Within MS2, TaPt2 (space group Cmcm) is found to have a density of states N(E) averaged over approximately EF ± 0.4 eV of 0.415 states/eV per atom.
ordered GeAs0.5P0.5 (space group Amm2) (3 + 3 superlattice) was studied in r2SCAN (remark: doubtful: the k-mesh, or the interpolation on it, may be too coarse), where its density of states N(E) averaged over approximately EF ± 0.4 eV equals 0.212 states/eV per atom.
ZrTiTa2Co2 (space group Cmmm) (1 + 1 superlattice) was studied in MGGAC, where its density of states N(E) averaged over approximately EF ± 0.4 eV equals 1.028 states/eV per atom.
Within BEEF-vdW, MoIrCo2 (space group Ama2) is found to have a density of states N(E) averaged over approximately EF ± 0.4 eV of 0.861 states/eV per atom, a spin polarization near EF of -2.50 % and a largest on-site spin moment of 0.880 μ_B.
TiSe2 (space group R-3m) was studied in r2SCAN+rVV10, where its density of states N(E) averaged over approximately EF ± 0.4 eV equals 0.291 states/eV per atom.
Within PBEsol, Mg2Ag3In (space group P-3m1) is found to have a density of states N(E) averaged over approximately EF ± 0.4 eV of 0.224 states/eV per atom.
TaMoV2C2 (space group Pm) was studied in HSE06, where its density of states N(E) averaged over approximately EF ± 0.4 eV equals 0.372 states/eV per atom.
Within rev-vdW-DF2, TaSeS (space group P3m1) (3 + 3 superlattice) is found to have a density of states N(E) averaged over approximately EF ± 0.4 eV of 0.655 states/eV per atom.